Computed values

| compound | symmetry | system | theory | result |
|---|---|---|---|---|
| Ti₄Sc₂C₃ | C2/m, No. 12 | - | GGA-PBEsol | density of states N(E) averaged over approximately EF ± 0.2 eV 0.676 states/eV per atom; G_VRH 71.30 GPa; VRH-averaged elastic modulus E 177.8 GPa; Hill-averaged Poisson ratio 0.247; longitudinal sound speed in the polycrystalline material 7.153 km/s; transverse elastic wave velocity in the polycrystal 4.148 km/s |
| FeNbTa | Imma, No. 74 | - | r²SCAN | density of states N(E) averaged over approximately EF ± 0.2 eV 0.929 states/eV per atom; G_VRH 71.22 GPa; VRH-averaged elastic modulus E 192.7 GPa; Hill-averaged Poisson ratio 0.353; longitudinal sound speed in the polycrystalline material 5.160 km/s; transverse elastic wave velocity in the polycrystal 2.462 km/s |
| ZnIrCu₂ | P4/mmm, No. 123 | - | r²SCAN | density of states N(E) averaged over approximately EF ± 0.2 eV 0.475 states/eV per atom; mean Fermi velocity ⟨vF⟩ 5.163 10⁵ m/s |
| Al2PSb | C2/m | on the lattice of Ga2PSb | LDA | density of states N(E) averaged over approximately EF ± 0.2 eV 0.375 states/eV per atom; mean Fermi velocity ⟨vF⟩ 8.675 10⁵ m/s |
| Nb2ZnC | P63/mmc | +1% biaxial strain in the (10-10) plane | r²SCAN | density of states N(E) averaged over approximately EF ± 0.2 eV 0.331 states/eV per atom; strain energy per atom 2.436 meV per atom; avg. in-plane stress (+ = tension) 2.857 GPa |
| PdPt₆Ti | P4/mmm, No. 123 | at 15 GPa | HSE06 | density of states N(E) averaged over approximately EF ± 0.2 eV 0.632 states/eV per atom |
| WSTe | P3̄m1, No. 164 | - | r²SCAN+rVV10 | density of states N(E) averaged over approximately EF ± 0.2 eV 0.307 states/eV per atom |
| Pt₆Mg₂C | Fm3̄m, No. 225 | - | r²SCAN | density of states N(E) averaged over approximately EF ± 0.2 eV 0.097 states/eV per atom |
| SnAuSc | P6₃mc, No. 186 | - | LAK | density of states N(E) averaged over approximately EF ± 0.2 eV 0.212 states/eV per atom |
| NiAlGa | Amm2 | - | r²SCAN | density of states N(E) averaged over approximately EF ± 0.2 eV 0.361 states/eV per atom |
| CuAu₂Ti | P4/mmm, No. 123 | - | r²SCAN+SOC | density of states N(E) averaged over approximately EF ± 0.2 eV 0.483 states/eV per atom; highest spin magnetic moment among all atomic sites 0.647 μ_B; maximum on-site orbital magnetic moment (absolute value) 0.014 μ_B |
| EuMg₂As₂ | P3̄m1, No. 164 | -1.5% biaxial strain in the (0001) plane | LDA | density of states N(E) averaged over approximately EF ± 0.2 eV 0.920 states/eV per atom; near-EF spin polarization 97.88 %; highest spin magnetic moment among all atomic sites 6.737 μ_B |